{"formula": "triclinic Cr₄SbP₇", "sg": "P1, #1", "case": "at 20 GPa", "xc": "vdW-DF", "calculated electronic band gap [eV]": 0.0}
{"formula": "trigonal Ga₇AlS₈", "sg": "P3m1, #156", "case": "ε_biax = -1% in the (0001) plane", "xc": "HSE06+D3", "calculated electronic band gap [eV]": 2.4}